First-principles data

Task: estimate the r2SCAN+rVV10 result for the reaction Mo(CO)5* + H2 → Mo(CO)4(H2)* + CO on amorphous MoO3 with 4.1 OH per nm² (a model of molybdenum's native oxide), carrying the product of Mo(CO)6 → Mo(CO)5* + CO (cell footprint 1.46 nm²) (remark: not checked against measurements; from a constrained structure, not a true saddle; one patch of a glass that a learned potential made; the precursor's own reaction is doubtful).
Answer: activation barrier (from the adsorbed state) 1.37 eV and transition-state energy (relative to the separated reactants) 1.24 eV

Q: What does rev-vdW-DF2 give for the band of the torsion of OH bonded to Si (mixed with the Si-O stretch of OH bonded to Hf and Si; one mode per cell) at the reacting site before the step Hf-O-H* + SiH3(NiPr2) → Hf-O-SiH3* + HNiPr2 (earlier: HfCl4 binds at O-H and loses Cl as HCl, then H2O replaces the grafted group's Cl with OH, releasing HCl (three times)) on OH-terminated α-cristobalite SiO$_2$(101) with 4.9 single Si-OH groups per nm² (cell covering 1.6 square nanometres) (remark: such values missed their lab check in r2SCAN+rVV10)?
A: The harmonic wavenumber is 814 cm-1.

Q: What does r2SCAN+rVV10 give for the reaction PH3 → PH2* + H* on a-Al$_2$O$_3$ (7.2 OH/nm²) (cell footprint 1.11 nm²) (remark: one patch of a glass that a learned potential made; the slab has a lower form)?
A: The P-O distance at the transition state (a bond that the reaction forms) is 1.97 Å, the H-Al distance at the transition state (a bond that the reaction forms) is 1.79 Å, the P-H distance at the transition state (a bond that the reaction breaks) is 1.70 Å and the lower bound on the transition state's imaginary frequency is 413 cm-1.

Q: What does ωB97X-D3(BJ) give for the metathesis reaction HfF₄ + AlCl₃ → HfClF₃ + AlCl₂F in the gas phase?
A: The Hf-Cl distance (new bond in the first product) is 2.34 Å, the Hf-Cl Mayer bond order (new bond in the first product) is 1.08, the Hirshfeld charge on the Hf in the first product is 0.96 e, the Al-F distance (new bond in the second product) is 1.64 Å, the Al-F Mayer bond order (new bond in the second product) is 1.15 and the Hirshfeld charge on the Al in the second product is 0.64 e.

Task: estimate the LAK on r2SCAN geometries result for an O atom (bonded to 1 In, 1 Ga and 1 Zn; to 1 In, 2 Ga and 1 Zn without the defect; 2.42 Å from the defect) at an O vacancy (charge +2; the missing O was bonded to 2 In and 1 Zn; nearest metals Zn at 2.4 Å, Zn at 2.8 Å, In at 2.9 Å, Ga at 3.9 Å and Zn at 4.0 Å) in amorphous InGaZnO$_4$ with a low mass density of 4.75 g cm⁻³ (remark: such values missed their lab check; a learned potential made the glass; includes a lasting rearrangement of the glass; the sign means little, as η is near 1).
Answer: quadrupole coupling C_Q of ¹⁷O 5.08 MHz

Q: What does rev-vdW-DF2 give for Sn(OMe)4 adsorbed on bare Cu(111) (non-dissociative adsorption, θ = 1.14 nm⁻²) (remark: the same calculation in r2SCAN+rVV10 missed its lab check; partly dissociated, with a bond stretched by over 18%)?
A: The adsorption energy (negative if bound) is -2.46 eV.

Q: What does r2SCAN+rVV10//rev-vdW-DF2 give for NH$_3$ adsorbed on Ru(10$\bar{1}$5) (1.35 nm² of surface per periodic cell) (remark: at best metastable in rev-vdW-DF2; the program warned about an electronic state)?
A: The mean adsorption energy per adsorbate (negative if bound) (8.9 per nm²) is -0.73 eV.

Q: What does optB88-vdW//r2SCAN+rVV10 give for the reaction Ru(tmm)(CO)3 → C7H5O3Ru* + H* (by C-H scission; Ru(tmm)(CO)3 = tricarbonyl(trimethylenemethane)ruthenium) at a full inhibitor layer of trimethoxy(propyl)silane (bound by Si(nPr)(OMe)3 → SiC5H13O2* + CH2O* + ½ H2; 2.0 per nm²) on clean (110) facet of W (cell footprint 1.48 nm²) (remark: not checked against measurements; an unconfirmed saddle; the inhibitors move aside, over an unknown barrier)?
A: The transition-state energy (relative to the separated reactants) is 1.20 eV, the activation barrier (from the adsorbed state) is 2.05 eV and the shift of the transition-state energy by the inhibitor (inhibited less uninhibited surface, each at its best site) is 5.79 eV.

Task: estimate the r2SCAN+rVV10//rev-vdW-DF2 result for the decomposition of surface-bound CH$_3$CCCCH$_2$ to surface-bound CH$_3$CCCCH and hydrogen adatom on Mo(110) (remark: not checked against measurements).
Answer: reaction energy (each species adsorbed separately) -0.86 eV

Task: estimate the r2SCAN+rVV10 result for yttrium-doped wurtzite Zn$_{0.67}$Mg$_{0.33}$O (4.17% of the cation sites) with 2.08% compensating cation vacancies (fully relaxed, single Zn$_{29}$Mg$_{16}$Y$_2$O$_{48}$ SQS) (remark: not checked against measurements).
Answer: lattice constant a 3.284 Å and lattice constant c 5.080 Å

Q: What does DFT-r2SCAN give for an O atom (bonded to 3 In and 1 Zn; 3.54 Å from the defect) at interstitial H (charge -1; as H on metal; nearest metals In at 1.8 Å, In at 2.0 Å, Ga at 2.1 Å, In at 2.6 Å and In at 3.5 Å) in amorphous mixed oxide of indium, gallium and zinc in the atomic proportions 4:2:3 (remark: not checked against measurements; a learned potential made the glass; usually not the lowest form at this charge; without the cell's charged background, about 0.2 eV higher per unit of positive charge; with the core hole its sign may differ)?
A: The initial-state O 1s binding-energy shift (relative to its element's mean in the defect-free film) is -0.40 eV and the initial-state O 1s binding-energy shift (relative to the same atom without the defect) is -0.22 eV.

Q: What does LAK ΔSCF on r2SCAN geometries give for an O atom (of a hydroxyl; neighbours Ga at 2.07 Å (which has 5 O), In at 2.27 Å (5 O), In at 2.35 Å (6 O); H at 0.969 Å; 0.97 Å from the defect) at interstitial H (charge -1; as a hydroxyl; nearest metals Ga at 2.4 Å, In at 2.6 Å, In at 2.7 Å, In at 3.2 Å and In at 3.2 Å) in amorphous mixed oxide of indium, gallium and zinc in the atomic proportions 2:2:1 (remark: a learned potential made the glass; metals trap two of the electrons, and in HSE06 such forms are almost never as stable as charge +1; includes a lasting rearrangement of the glass; without the cell's charged background, about 0.2 eV higher per unit of positive charge)?
A: The core-level O 1s binding-energy shift (relative to its element's mean in the defect-free film) is 0.99 eV.

Task: estimate the HISS + transition-state theory with a kT/h prefactor result for O-vacancy defect near the interface of an amorphous Al$_2$O$_3$ film on amorphous InGaZnO$_4$ (1.6 Å into the amorphous InGaZnO4 from interface 2, total charge +1, reaction: H in the O vacancy → the vacancy + H on a nearby anion) (remark: one path at one site in one model; not checked against measurements).
Answer: log10 of the zero-point-corrected forward rate per second (at 125 °C) -9.2 and log10 of the zero-point-corrected forward rate per second (at 400 °C) 0.1

Q: What does DFT-HSE06 give for substitutional Al on an In site near the amorphous HfO$_2$/amorphous In$_3$GaZn$_2$O$_8$ interface (1.5 Å into the a-In$_3$GaZn$_2$O$_8$ from interface 1) (remark: one site in one model; the glass itself may hold the carrier; includes a wider rearrangement of the stack; this method missed its lab check)?
A: The transition level above valence band of amorphous In3GaZn2O8 (+2/0) is 0.90 eV.

Q: What does optB88-vdW//rev-vdW-DF2 give for Ir(acac)(CO)2 adsorbed on Si-terminated IrSi(011) (axes b < a < c) (acac: acetylacetonate) (remark: the same calculation in rev-vdW-DF2 missed its lab check on binding energies)?
A: The harmonic free energy of adsorption at 10 Pa (200 °C) is -1.17 eV, the harmonic free energy of adsorption at 10 Pa (300 °C) is -0.86 eV and the harmonic free energy of adsorption at 10 Pa (400 °C) is -0.56 eV.

Task: estimate the DFT-r2SCAN result for a free-standing 0.68 nm thick (110) film of MoSi$_2$ (moly disilicide) (I4/mmm) (3 layers of atoms, upper face decorated with ordered chlorine adatoms at an areal density of 5.6 nm⁻²) (remark: not checked against measurements).
Answer: adsorption energy per Cl atom (against ½ Cl2, negative if bound, without zero-point energy) -2.00 eV

Task: estimate the LC-ωPBE-D3(BJ)/SMD//B3LYP-D4 with no outer waters result for the substitution of NO$_3$⁻ for H$_2$O in aqueous [Ga(H$_2$O)$_6$]³⁺ to form [Ga(NO$_3$)(H$_2$O)$_5$]²⁺ (ligand, in any protonation state: nitrate) (remark: the same calculation in ωB97M-V/SMD missed its lab check; the method's mean absolute error on like measurements is 8.8 log units).
Answer: log10 of the binding constant at 25 °C 2.2

Task: estimate the HSE06-D3//r2SCAN+rVV10 result for AlCl₃ on defective single-layer MoS₂ (unsupported), with 1 in 16 S sites of the top S layer vacant (undissociated, 0.72 molecules/nm²) (remark: not checked against measurements; counts from the monomer, though the vapour can be largely dimers).
Answer: adsorption energy (negative if bound) -1.19 eV

Q: What does HSE06 on r2SCAN+rVV10 geometries give for wurtzite Al0.67Sc0.33N with Zn on 6.25% of the cation sites and compensating vacancies on 2.08% of the N sites (stress-free, one quasi-random Al29Sc16Zn3N47 cell, uniform polarization reversal through the layered hexagonal structure)?
A: The calculated band gap (at the transition state) is 1.3 eV.

Task: estimate the ωB97X-D3(BJ) result for the gas-phase oxidative addition RhCl(PF3)2 + H2O → RhH(OH)Cl(PF3)2 (remark: a species has a lower, rearranged form).
Answer: reaction entropy at 298 K and 1 bar -147.7 J/(mol K) and zero-point contribution to the reaction enthalpy 2.6 kJ/mol

Q: What does r2SCAN+rVV10 give for a surface O atom (bonded to 2 H and Zr; donating an H bond to O; 0.9 Å above the adsorbate-free surface's top heavy atom) beside reacted CF3COOH (split into C2F3O2 (on Zr) and H (on O)) on hydroxylated m-ZrO$_2$($\bar{1}$11) slab with 4.5 bridge-bonded OH per nm² of surface (0.75 nm⁻² coverage) (remark: other products may be lower)?
A: The shortest bond length O-H is 0.97 Å, the longest bond length O-H is 0.99 Å, the bond length O-Zr is 2.29 Å and the hydrogen-bond length from H to its acceptor (donated to O) is 1.79 Å.

Task: estimate the DFT-HSE06 result for F on O's site next to interstitial F in bixbyite In2O3 (Ia-3) (charge +1, spin 1/2, about C1 symmetry, nucleus: F with 3 In at 2.12 to 2.28 Å and 1 F at 2.41 Å, part of the defect, 4.31 Å from the atom with the most spin) (remark: in a test radical the isotropic part was over 25% off the all-electron value).
Answer: isotropic ¹⁹F hyperfine coupling a -1.92 MHz and axial ¹⁹F hyperfine coupling b (A∥ = a + 2b) 1.25 MHz

Task: estimate the DFT-r2SCAN result for an additional lithium atom in the amorphous MgAl$_2$O$_4$ matrix (in charge state +1, mean value across supercells) (remark: a learned potential made the glass).
Answer: Bader charge of Li (at the start of migration) 0.90 e, net spin moment (at the start of migration) 0 μB, distance from Li to its nearest atom (at the start of migration) 1.94 Å and strain energy of the glass (at the start of migration) 0.72 eV

Q: What does harmonic transition-state theory on r2SCAN+rVV10//rev-vdW-DF2 give for cleavage of hydrogen from surface-bound CH$_2$C(CH$_2$)N, with CH$_2$C(CH)N and H both staying adsorbed, on TaSi$_2$(10$\bar{1}$2) terminated by silicon (remark: the same calculation in rev-vdW-DF2 missed its lab check on barriers; the surface itself rearranges)?
A: The log10 of the forward rate constant in s⁻¹ (200 °C) is 3.8, the log10 of the forward rate constant in s⁻¹ (300 °C) is 5.4, the log10 of the forward rate constant in s⁻¹ (400 °C) is 6.6 and the log10 of the backward rate constant in s⁻¹ (300 °C, per site at unit coverages) is 4.9.

Q: What does ωB97M-V//ωB97X-D3(BJ) give for the gas-phase dissociation i-Si4H10⁺ → Si(SiH3)3 + H⁺ (remark: not checked against measurements)?
A: The dissociation energy at 0 K is 8.12 eV.

Task: estimate the PBEsol on r2SCAN+rVV10 geometries result for a SrMoO$_3$/t-PbTiO$_3$ (P4mm)/SrMoO$_3$ (001) junction with SrO-terminated electrodes at zero bias (short circuit) (17 cation-containing layers, TiO$_2$ facing the electrodes, cubic SrMoO$_3$ perovskite strained into registry with the film, atomically abrupt, monodomain) (remark: not checked against measurements; sensitive to the k-mesh; carriers spilled into the film in r2SCAN+rVV10, so barriers and fields reflect a pinned band edge, not the interface).
Answer: out-of-plane electric field in the film (negative if it opposes the polarization) -3.0 MV/cm

Q: What does DFT-r2SCAN give for an H atom (neighbours Ga at 1.65 Å (which has 3 O), Ga at 1.97 Å (4 O); nearest O at 2.53 and 2.53 Å) at an O vacancy holding one H (charge 0; as H on metal; the missing O was bonded to 2 Ga and 1 Zn; nearest metals Ga at 1.8 Å, Zn at 2.0 Å, Ga at 2.2 Å, Ga at 2.6 Å and Ga at 2.8 Å) in a-Ga-Zn-O (cation ratio Ga:Zn = 5:1) (remark: a learned potential made the glass; this form is never the stable one in HSE06)?
A: The net s spin on the atom (in its PAW sphere) is 0.031 electrons.

Task: estimate the r2SCAN+rVV10 result for the reaction Si-N + HBr → Si-Br + H-N of one molecule with one Si-N bond in Si$_2$N$_2$O (amorphous) (at one 1.73 Å bond picked for a low transition state, with the attacked Si bonded to 1 O and 3 N, and the leaving N to 3 Si at angles of 93° and 156° to the bond, with the molecule beside it, before it reacts) (remark: a learned potential made the glass).
Answer: Bader charge of the attacked Si 3.09 e, Bader charge of the leaving N -2.30 e, Bader charge of the molecule's Br -0.27 e and Bader charge of the transferred H 0.21 e

Q: What does rev-vdW-DF2 give for trigonal V$_6$C$_5$?
A: The shortest C-C distance is 2.884 Å, the shortest C-V distance is 1.917 Å and the shortest V-V distance is 2.808 Å.

Task: estimate the HSE06 on r2SCAN geometries result for an O atom (bonded to 3 In; 3.70 Å from the defect) at an O vacancy holding one H (charge +1; as H on metal; the missing O was bonded to 1 In and 2 Ga; nearest metals Ga at 2.1 Å, Ga at 2.4 Å, In at 2.7 Å, Zn at 3.2 Å and Zn at 3.2 Å) in amorphous mixed oxide of indium, gallium and zinc in the atomic proportions 2:1:2 (remark: such values missed their lab check; a learned potential made the glass).
Answer: quadrupole coupling C_Q of ¹⁷O 4.11 MHz

Task: estimate the scalar-relativistic r2SCAN result for the isolated neutral Sr–Te diatomic system (lowest state identified, spin-unrestricted SCF).
Answer: expectation value of S² (0.7 Å apart) 2.00, expectation value of S² (0.8 Å apart) 2.00, expectation value of S² (0.9 Å apart) 2.00, expectation value of S² (1 Å apart) 2.01, expectation value of S² (1.1 Å apart) 2.01 and expectation value of S² (1.2 Å apart) 2.01

Task: estimate the r2SCAN+rVV10//rev-vdW-DF2 result for the decomposition of surface-bound CH$_2$N to surface-bound HCN and hydrogen adatom on Rh(111) (remark: not checked against measurements; the slab's lower magnetic state isn't used).
Answer: reaction energy (each species adsorbed separately) 0.07 eV